DFT results

G0W0 with spin-orbit coupling gives ordered Cd0.75Zn0.25S [I-42m] a calculated band gap of 2.55 eV.

r²SCAN predicts that holmium thulium sulfide (HoTm6S8) [Fm-3m] has an E_form of -2.32 eV per atom.

HSE06 predicts that Co4Sn6Te3S3 [R3] has a calculated band gap of 0.97 eV.

r2SCAN+rVV10 gives zinc beryllium selenide (ZnBe3Se4) [P3m1] a magnetization M of 0.00 μB/atom.